Calculations on Cu(111) + 4.6 I/nm² (adsorbed on the bare surface) (0.66 nm² surface cell) with r²SCAN+rVV10 (remark: from a provisional projection) yield a mean I-Cu ICOHP (added I bonded to 3 Cu, in an hcp hollow) of -1.15 eV and a mean I-Cu bond order ICOBI (added I bonded to 3 Cu, in an hcp hollow) of 0.19.